r2SCAN+rVV10 run on Cs1 Li1 Np1 Se3 (No. 63) finished: a-axis hole effective mass = 1.2 m_e, hole effective mass along c = 3.6 m_e, b-axis hole mass mh,b = 32 m_e
r2SCAN run on Ca5 N6 Ti2 (No. 15) finished: hole effective mass at 4° from [101] = 2.0 m_e, b-axis hole mass mh,b = 3.5 m_e, hole effective mass at 9° from [101̄] = 9.1 m_e
r2SCAN run on Ba2ZnB6O12 (P-1) finished: effective hole mass at 11 degrees from the direction perpendicular to the a–c plane = 1.8 m_e, hole effective mass at 4° from the a axis = 2.1 m_e
r2SCAN+rVV10 run on C₉H₉BrO₃ (No. 4) finished: b-axis hole mass mh,b = 1.5 m_e
r2SCAN+rVV10 run on Ag1 B1 F6 Hg1 (No. 1) finished: hole eff. mass (9° from c) = 16 m_e
r2SCAN run on Er3 Li4 Se8 Sm1 (No. 166) finished: ab-plane hole mass = 1.8 m_e, hole effective mass along c = 0.36 m_e
r2SCAN+rVV10 run on C17H22O5S (P1) finished: hole eff. mass (2° from c) = 11 m_e, hole effective mass at 17 degrees from the direction perpendicular to the bc plane = 37 m_e, hole effective mass at 13° from [11̄0] = 46 m_e
r2SCAN+U run on β-CoSO₄ finished: hole effective mass along c = 6.2 m_e, a-axis hole effective mass = 6.9 m_e, b-axis hole mass mh,b = 13 m_e